First-principles data

When Sc6SeS5 (C2/m) is calculated with DFT (r2SCAN), the lightness (L*) is 82, the CIELAB a* is -6, the CIELAB yellow-blue coordinate b* is 41 and the CIELAB chroma C* is 41. When Ho5Ni2Sb (I4/mcm, #140) is calculated with DFT (r2SCAN), the lightness (L*) is 77, the CIELAB a* is 0.00, the CIELAB yellow-blue coordinate b* is 7 and the CIELAB chroma C* is 7. When Hf3TaB4 (Pm, #6) is calculated with DFT (r2SCAN), the lightness (L*) is 73, the CIELAB a* is -1, the CIELAB yellow-blue coordinate b* is 1 and the CIELAB chroma C* is 2. We ran DFT (r2SCAN) on HfTiMn2 (P4/mmm, #123) and found that its lightness (L*) is 67, its CIELAB a* is 0.00, its CIELAB yellow-blue coordinate b* is -4 and its CIELAB chroma C* is 4. We ran DFT (r2SCAN) on Sr2AuAl6Si4 (R-3m) and found that its lightness (L*) is 72, its CIELAB a* is -1, its CIELAB yellow-blue coordinate b* is -5 and its CIELAB chroma C* is 5. We ran DFT (r2SCAN) on HfCuSi2 (P4/nmm) and found that its lightness (L*) is 77, its CIELAB a* is 1, its CIELAB yellow-blue coordinate b* is 2 and its CIELAB chroma C* is 2. We ran DFT (r2SCAN) on LiHfAu (P4/nmm, #129) and found that its lightness (L*) is 77, its CIELAB a* is 1, its CIELAB yellow-blue coordinate b* is -7 and its CIELAB chroma C* is 7. When TiVNi6 (P-6m2, #187) is calculated with DFT (r2SCAN), the lightness (L*) is 84, the CIELAB a* is 1, the CIELAB yellow-blue coordinate b* is -2 and the CIELAB chroma C* is 3. We ran DFT (r2SCAN) on Ca2CuAuN (P21/m, #11) and found that its lightness (L*) is 68, its CIELAB a* is -3, its CIELAB yellow-blue coordinate b* is -3 and its CIELAB chroma C* is 4. When In6Ga2Sn (C2/m, #12) is calculated with DFT (r2SCAN), the lightness (L*) is 96, the CIELAB a* is 0.00, the CIELAB yellow-blue coordinate b* is 0.00 and the CIELAB chroma C* is 0.00. We ran DFT (r2SCAN) on MgPd2Au5 (Pbam, #55) and found that its lightness (L*) is 81, its CIELAB a* is 3, its CIELAB yellow-blue coordinate b* is 5 and its CIELAB chroma C* is 6. When Ru4Ga3Al (Pmmm, #47) is calculated with DFT (r2SCAN), the lightness (L*) is 61, the CIELAB a* is 8, the CIELAB yellow-blue coordinate b* is -17 and the CIELAB chroma C* is 19.